Computed values

## Mg2CuAlS4 (I-42m)
r²SCAN results
electron effective mass m*: 0.25 m_0

## Ca₃HfO₈Sr₃ (C2/m, No. 12)
r²SCAN results
electron effective mass m*: 0.68 m_0

## K3TeO3F3 (R3), -1.5% biaxial strain in the (0001) plane
HSE results
electron effective mass m*: 0.68 m_0

## C₁₂H₁₂N₂Te₂ (P1̄, No. 2)
r2SCAN+D3(BJ) results
remark: doubtful: the cell isn't fully relaxed
electron effective mass m*: 1.23 m_0